First-principles data

* Si3C (Pmn21): GFN1-xTB (tight binding) atomic volume 16.1 Å3/atom
* CaPbHfTiO6 (Pm), under 6 GPa: r2SCAN meta-GGA (remark: doubtful: the cells may differ in a second way, such as a distortion that only some of them made, so their differences needn't come from the stated change) atomic volume 12.5 Å3/atom